Calculations on a neutral vacancy on the S sublattice (site 4 of 6) in monoclinic WMo2S6 (Cm, No. 8) (27-atom cell, from the pure elements) with PBE+D3(BJ) yield a ΔEf of 3.14 eV. With PBEsol, we obtain for a neutral vacancy on the B sublattice (site 2 of 3) in orthorhombic GaB3As3Sb (Pmm2, No. 25) (32-atom cell, from the pure elements) a ΔEf of 0.30 eV. Calculations on a neutral Sn vacancy in cubic BaSnO3 (Pm-3m) (40-atom cell, from the pure elements) with PBE yield a ΔEf of 9.62 eV. With PBE, we obtain for a neutral N vacancy (site 2 of 2) in Ga2NAs (P3m1) (32-atom cell, from the pure elements) a ΔEf of 1.54 eV. With PBE, we obtain for a neutral vacancy on the Zr sublattice (site 3 of 3) in monoclinic ordered Hf1.5Zr1.5N2O3 (Cm, No. 8) (32-atom cell, from the pure elements) a ΔEf of 12.67 eV. Calculations on a neutral vacancy on the P sublattice (site 3 of 4) in orthorhombic InAl2P3 (Pmm2, No. 25) (24-atom cell, from the pure elements) with PBE yield a ΔEf of 3.47 eV. With PET-OMat-S (machine-learned potential), we obtain for a neutral vacancy on the Sn sublattice in rhombohedral Mg2TiSnO6 (R3, No. 146) (40-atom cell, from the pure elements) a ΔEf of 9.12 eV. Calculations on a neutral Sb interstitial in NaSbSSe (R3m) (28-atom cell, from the pure elements) with PBE (remark: doubtful) yield a ΔEf of 2.57 eV. With PBE, we obtain for a neutral Ge vacancy in Ge2Si3O10 (C2) (30-atom cell, from the pure elements) (remark: doubtful) a ΔEf of 9.33 eV. Calculations on a neutral Mg-on-Pb antisite in Mg2Pb (P-3m1) (27-atom cell, Mg-rich) with PET-MAD-S 1.6 (machine-learned potential) yield a ΔEf of -0.04 eV. Calculations on a neutral vacancy on the Zn sublattice (site 2 of 2) in trigonal Zn5C2Te (P31m, No. 157) (under -2% of biaxial strain in the (0001) plane (on the ordered crystal's own axes), 24-atom cell, from the pure elements) with LDA yield a ΔEf of 2.11 eV. With r2SCAN+D3(BJ), we obtain for a neutral vacancy on the Se sublattice (6-fold site) in rhombohedral Bi3Se4 (R-3m, No. 166) (28-atom cell, Bi-rich) a ΔEf of -0.50 eV. Calculations on neutral Cu in an interstitial position in trigonal ordered Cd0.5Zn0.5Te (P3m1, No. 156) (36-atom cell, from the pure elements) with MACE-MPA-0 (machine-learned potential) yield a ΔEf of 1.09 eV. Calculations on a neutral vacancy on the Ta sublattice in hexagonal ordered Ta0.4Nb0.6N (P-6m2, No. 187) (40-atom cell, from the pure elements) with PBE (remark: doubtful: it includes the strain energy of another functional's geometry) yield a ΔEf of 3.29 eV. With r2SCAN, we obtain for a neutral Zn vacancy in B2 AuZn (Pm-3m) (32-atom cell, Zn-rich) a ΔEf of 0.52 eV. Calculations on a neutral vacancy on the Cu sublattice in rhombohedral CuFeMn2O6 (R3, No. 146) (40-atom cell, from the pure elements) with r2SCAN (remark: doubtful: it includes the strain energy of another functional's geometry) yield a ΔEf of 0.58 eV. With PBEsol, we obtain for a neutral Nb antisite on the Mo site in trigonal NbMoC2 (P-3m1, No. 164) (36-atom cell, from the pure elements) a ΔEf of -0.48 eV. Calculations on a neutral Se vacancy in a sheet of TiSSe (36-atom cell, from the pure elements) with PBE yield a ΔEf of 1.27 eV. Calculations on a neutral Si antisite on the Ti site (site 1 of 3) in orthorhombic NbTi3Si4 (Pmmm, No. 47) (32-atom cell, from the pure elements) with PET-OMAD-S (machine-learned potential) yield a ΔEf of 1.20 eV. With LDA, we obtain for neutral H in an interstitial position in monoclinic Pb2AlNbO6 (Pm, No. 6) (30-atom cell, from the pure elements) (remark: doubtful: it includes the strain energy of another functional's geometry) a ΔEf of 0.73 eV. Calculations on neutral Li in an interstitial position in rhombohedral Zn3GeO4 (R3m, No. 160) (32-atom cell, from the pure elements) with PET-OMat-S (machine-learned potential) (remark: doubtful: it includes the strain energy of another functional's geometry) yield a ΔEf of -2.22 eV. Calculations on a neutral vacancy on the Ac sublattice in cubic actinium dihydride (Fm-3m, No. 225) (48-atom cell, H-rich) with optB88-vdW (remark: doubtful: it includes the strain energy of another functional's geometry) yield a ΔEf of 1.06 eV. Calculations on a neutral vacancy on the O sublattice (4-fold site) in orthorhombic yttrium nickelate perovskite (40-atom cell, from the pure elements) with r2SCAN (remark: doubtful: it includes the strain energy of another functional's geometry) yield a ΔEf of 2.81 eV. Calculations on a neutral Nb antisite on the Li site (site 2 of 2) in rhombohedral ordered LiTa0.5Nb0.5S3 (R3, No. 146) (30-atom cell, from the pure elements) with PBEsol yield a ΔEf of 0.03 eV. Calculations on a neutral vacancy on the O sublattice (3-fold site) in M'-yttrium tantalate (24-atom cell, from the pure elements) with PBE (remark: doubtful: it includes the strain energy of another functional's geometry) yield a ΔEf of 6.38 eV. With LDA, we obtain for a neutral vacancy on the Ti sublattice in rhombohedral ordered Zr0.5Ti0.5N (R-3m, No. 166) (28-atom cell, from the pure elements) a ΔEf of 3.85 eV. With SevenNet-0 (machine-learned potential), we obtain for a neutral Ti antisite on the Hf site in monoclinic Hf2TiSe6 (C2/m, No. 12) (27-atom cell, from the pure elements) (remark: doubtful: it includes the strain energy of another functional's geometry) a ΔEf of 0.63 eV. Calculations on a neutral Ge vacancy (site 5 of 5) in Sn3Ge5Si4 (P3m1) (36-atom cell, from the pure elements) with PBEsol yield a ΔEf of 0.56 eV. With PBE, we obtain for a neutral vacancy on the Nb sublattice in a sheet of niobium disulfide (36-atom cell, S-rich) a ΔEf of 2.85 eV. With PBE+D3, we obtain for a neutral vacancy on the Si sublattice (site 2 of 2) in monoclinic ordered Ge0.25Si0.75O2 (C2/m, No. 12) (36-atom cell, from the pure elements) (remark: doubtful: it includes the strain energy of another functional's geometry) a ΔEf of 14.13 eV. With PBEsol, we obtain for a neutral I vacancy (2-fold site) in KICl2 (P21/c) (32-atom cell, from the pure elements) a ΔEf of 1.64 eV. Calculations on a neutral Hf vacancy in HfZrTiN3 (P3m1) (24-atom cell, from the pure elements) with LDA (remark: doubtful: it includes the strain energy of another functional's geometry) yield a ΔEf of 3.93 eV.